First-principles data

r2SCAN+rVV10 predicts that a C atom (in C2H5Zn; bonded to 3 H and C) of reacted ZnEt2 (split into C2H5Zn (on Ge and O) and C2H5 (on Si)) on dimerized (100) face of Si0.5Ge0.5, each dimer carrying OH on its silicon atom and H on its germanium atom, with the OH groups zigzagging from side to side along the row (coverage = 0.82/nm2) (remark: one random arrangement of the alloy; other products may be lower) has a smallest bond length d(C–H) of 1.09 Å, a d_max(C–H) of 1.10 Å, a bond distance R(C–C) of 1.53 Å and a height above the topmost non-hydrogen atom of the adsorbate-free surface of 2.9 Å.
r2SCAN+rVV10 gives a C atom (in CH3; bonded to 3 H, and to 3 Ta of the surface) of the adsorbed product of the step GaMe3 → GaMe2* + Me* on bare Ta(110) (coverage 0.81 per nm²) (remark: the product may have lower forms) a smallest bond length d(C–H) of 1.11 Å, a d_max(C–H) of 1.12 Å, a shortest C–Ta bond length to the surface of 2.39 Å, a d_max(C–Ta) to the surface of 2.45 Å and a height above the topmost non-hydrogen atom of the adsorbate-free surface of 1.7 Å.
r2SCAN+rVV10 predicts that a C atom (bonded to 2 H, N and C; one of 3 alike) of intact adsorbed Zr(NEtMe)4 on bare monoclinic ZrO2(-111) (coverage 0.75 per nm²) has a smallest bond length d(C–H) of 1.09 Å, a d_max(C–H) of 1.11 Å, a bond length d(C-N) of 1.47 Å, a bond distance R(C–C) of 1.52 Å and a height above the topmost non-hydrogen atom of the adsorbate-free surface of 2.0 Å.
r2SCAN+rVV10 gives a C atom (bonded to 3 H and N; one of 2 alike) of intact adsorbed HNMe2 on clean W(110) surface (coverage = 0.88/nm2) a smallest bond length d(C–H) of 1.09 Å, a d_max(C–H) of 1.10 Å, a bond length d(C-N) of 1.48 Å and a height above the topmost non-hydrogen atom of the adsorbate-free surface of 3.1 Å.
r2SCAN+rVV10 predicts that a C atom (in C5H12CuNO; bonded to 2 H, N and C) of the adsorbed product of the step O-H* + Cu(dmap)2 → O-Cu(dmap)* + Hdmap (dmap = 1-dimethylamino-2-propoxo) on α-cristobalite SiO2(101) with 4.9 single silanols per nm² (coverage 0.61 per nm²) (remark: the product may have lower forms) has a smallest bond length d(C–H) of 1.09 Å, a d_max(C–H) of 1.10 Å, a bond length d(C-N) of 1.48 Å, a bond distance R(C–C) of 1.52 Å and a height above the topmost non-hydrogen atom of the adsorbate-free surface of 2.3 Å.
r2SCAN+rVV10 predicts that a C atom (in C6H19HfN3; bonded to 3 H and N; C-N 1.47 Å; one of 2 alike) of reacted Hf(NMe2)4 (split into C6H19HfN3 (with H from the slab, on Hf and O) and C2H7N (with H from the slab, with no bond to the surface)) on hydroxylated (-111) surface of monoclinic HfO2 (2.3 terminal OH/nm², 2.3 bridging OH/nm², 2.3 H2O/nm²) (coverage = 0.76/nm2) (remark: other products may be lower) has a smallest bond length d(C–H) of 1.09 Å, a d_max(C–H) of 1.10 Å and a height above the topmost non-hydrogen atom of the adsorbate-free surface of 3.1 Å.
r2SCAN+rVV10 predicts that a C atom (bonded to 3 H and N; C-N 1.45 Å; one of 6 alike) of intact adsorbed Hf(NMe2)4 on hydroxylated MgO(111), with 13.1 bridging OH per nm² (coverage 1.09 per nm²) has a smallest bond length d(C–H) of 1.09 Å, a d_max(C–H) of 1.10 Å and a height above the topmost non-hydrogen atom of the adsorbate-free surface of 2.9 Å.
r2SCAN+rVV10 predicts that a C atom (in C4H12N2Sb; bonded to 3 H and N; one of 4 alike) of the adsorbed product of the step O-H* + Sb(NMe2)3 → O-Sb(NMe2)2* + HNMe2 on hydroxylated α-Al2O3(0001), with 15.3 bridging OH per nm² (coverage 0.73 per nm²) (remark: the product may have lower forms) has a smallest bond length d(C–H) of 1.09 Å, a d_max(C–H) of 1.10 Å, a bond length d(C-N) of 1.45 Å and a height above the topmost non-hydrogen atom of the adsorbate-free surface of 2.9 Å.
r2SCAN+rVV10 predicts that a C atom (in C6H18N3Ti; bonded to 3 H and N; one of 6 alike) of the adsorbed product of the step O-H* + Ti(NMe2)4 → O-Ti(NMe2)3* + HNMe2 on hydroxylated hexagonal La2O3(0001) (10.0 OH/nm²) (coverage = 0.83/nm2) (remark: one of several forms of this termination; the surface is metastable, as it has a lower form; the product may have lower forms) has a smallest bond length d(C–H) of 1.09 Å, a d_max(C–H) of 1.11 Å, a bond length d(C-N) of 1.45 Å and a height above the topmost non-hydrogen atom of the adsorbate-free surface of 2.5 Å.
r2SCAN+rVV10 predicts that a C atom (in CH3; bonded to 3 H, and to C of the surface) of reacted InMe3 (split into CH3In (on C and Si), CH3 (on Si) and CH3 (on C)) on clean (11-20) surface of the 4H polytype of SiC (coverage = 0.93/nm2) (remark: other products may be lower) has a smallest bond length d(C–H) of 1.09 Å, a d_max(C–H) of 1.10 Å, a C–C bond length to the surface of 1.54 Å and a height above the topmost non-hydrogen atom of the adsorbate-free surface of 1.3 Å.
r2SCAN+rVV10 predicts that a C atom (in C8H12Pt; bonded to 3 H and Pt; C-Pt 2.00 Å) of reacted Pt(MeCp)Me3 (split into C9H15Pt (on N and Si) and H (on N)) on clean β-Si3N4(0001) surface (coverage = 0.67/nm2) (remark: the surface is metastable, as it has a lower form; other products may be lower) has a smallest bond length d(C–H) of 1.09 Å, a d_max(C–H) of 1.13 Å and a height above the topmost non-hydrogen atom of the adsorbate-free surface of 2.0 Å.
r2SCAN+rVV10 predicts that a C atom (bonded to 2 H and O, and to 2 Mo of the surface) of intact adsorbed HCHO on clean Mo(110) surface (coverage = 0.89/nm2) has a smallest bond length d(C–H) of 1.10 Å, a d_max(C–H) of 1.14 Å, a bond length d(C-O) of 1.43 Å, a shortest C–Mo bond length to the surface of 2.27 Å, a d_max(C–Mo) to the surface of 2.45 Å and a height above the topmost non-hydrogen atom of the adsorbate-free surface of 1.7 Å.